Simulation summary

TaSiC2 in Cm, Ge substituting for Si (site 1 of 2), 1 in 12 by optB88-vdW → electronic density of states near the Fermi level (within about 0.4 eV) 0.320 states/eV per atom
Sc2InN3 (scandium indium nitride) in Pmmm, neutral N self-interstitial (N_i), 24-atom cell, from the pure elements by DFT (r2SCAN) → formation energy 3.4 eV
Ti2NiAl in P4/mmm by DFT (r2SCAN) → electronic density of states near the Fermi level (within about 0.4 eV) 1.026 states/eV per atom
Hf4GaGeC2 in P-6m2 by MACE-MPA-0 (machine-learned potential) → Hill-averaged shear modulus GH 87.05 GPa, VRH Young's modulus 218.1 GPa, elastic stiffness coefficient c11 267.1 GPa, elastic stiffness coefficient c12 102.9 GPa, elastic stiffness coefficient c13 92.95 GPa, elastic stiffness coefficient c33 218.2 GPa
MgCd2Sn2Se5 (magnesium cadmium tin selenide) in R3m, (11-20) surface plane, 8.1 Å film by DFT-PBEsol → CBM depth below vacuum 4.2 eV
KScIn2Br6 (potassium scandium indium bromide) in R3, neutral vacancy on the In sublattice (VIn) (site 1 of 2), 30-atom cell, from the pure elements by PET-OMat-S (machine-learned potential) → formation energy 1.0 eV
CuI3 in P-1, neutral I vacancy (site 1 of 3), 32-atom cell by DFT (LDA) → electronic density of states near the Fermi level (within about 0.4 eV) 0.644 states/eV per atom
BaSrGe2N4 in I-4 by DFT-PBEsol → total (electronic + ionic) dielectric constant 17
Al2PAs in R-3m, (11-20) surface plane, 7.2 Å film by hybrid DFT (HSE06) → computed electronic band gap 0.3 eV
RbAgHgSe2 (rubidium silver mercury selenide) in C2/m, (010) surface plane, 8.8 Å film by DFT (r2SCAN) → ionization potential 4.4 eV
NiNb2S6 (nickel niobium sulfide) in C2/m, neutral Ni self-interstitial (Ni_i), 27-atom cell by DFT (r2SCAN) → electronic density of states near the Fermi level (within about 0.4 eV) 0.214 states/eV per atom, spin polarization P close to the Fermi level -13.08 %, cell spin magnetic moment 1.207 μ_B, max. atomic spin moment ms 1.122 μ_B
MgZrNi2 intermetallic, (110)-cut slab, about 9 Å thick, with Zn for the outermost Mg by vdW-DF-cx → computed electronic band gap 0.0 eV